rev-vdW-DF2 gives a 2D slab of trigonal HfSn2Se6 [P-31m] (1 layer) an electron affinity of 5.96 eV.
r2SCAN meta-GGA gives orthorhombic MgHgTe2 [Pmn21] a hole mass (harmonic mean over directions) of 0.431 m_e.
rMS-RPBEl predicts that a neutral aluminum-on-palladium antisite in hexagonal Ta2PdAl3 [P63/mmc] (36-atom cell, from the pure elements) (remark: doubtful: it includes the strain energy of another functional's geometry) has a formation energy of 1.72 eV.
r²SCAN+rVV10 predicts that a neutral As vacancy in Al4AsSb3 [I-42m] (32-atom cell) has a calculated gap between filled and empty levels of 0.000 eV.
HSE06 hybrid DFT predicts that AlSiO3 [P-31m] has a formation energy of -2.72 eV/atom.
DFT (PBEsol) gives a (010) slab of monoclinic Mg2HfZr3N6 [C2/m] (9.5 Å film) a calculated band gap of 0.00 eV.
HSE06 hybrid DFT gives substitutional gallium on the aluminum site in trigonal Ca3Al3Si2NbO14 [P321] (1 in 6) a lattice constant a of 8.040 Å, a lattice constant c of 4.922 Å, a mean distance from the doped site to its 4 nearest neighbours of 1.843 Å and a change in volume per atom of 0.703 %.
HSE06 hybrid DFT gives a (100) film of YInGaN3 (about 11 Å thick (on the ordered crystal's own axes)) an ionization potential of 6.36 eV.
vdW-DF-C09 predicts that a neutral N-on-C antisite in HfZr3CN3 [Pm-3m] (32-atom cell) has a density of states within about 0.4 eV of the Fermi level of 0.309 states/eV per atom.
optB86b-vdW predicts that a 2D slab of monoclinic ZrICl [C2/m] (1 layer) has an ionization potential of 4.31 eV.
r2SCAN meta-GGA gives substitutional silver on the manganese site (site 2 of 3) in rhombohedral Mn3WO6 [R3] (1 in 12) a net spin moment of the cell of 16 μB and a largest spin moment on one atom of 4.302 μB.
r2SCAN meta-GGA predicts that Se substituting for Cu (site 2 of 2) in kesterite Cu2ZnGeS4 [I-4] (1 in 8) has a net spin moment of the cell of 1 μB and a largest spin moment on one atom of 0.241 μB.